HSE06 ΔSCF on r²SCAN+rVV10 geometries gives an O atom (in C11H10Co2O5; bonded to C, and to Hf of the surface; one of 2 alike) of the adsorbed product of the step CCTBA → CO* + C11H10Co2O5* (CCTBA dissociates at its Co-C bond) on pristine (-111) facet of m-HfO<sub>2</sub> (adsorbate coverage of 0.76 per nm²) (remark: its lab check passed, but had no case like this; the product may have lower forms; less sure, as electrons probably drifted into a level that the hole pulls down) a BE(O 1s) relative to E<sub>vac</sub> of the surface prior to adsorption (single-line experimental calibration) of 538.88 eV and an O 1s CLS relative to the substrate component of 3.39 eV.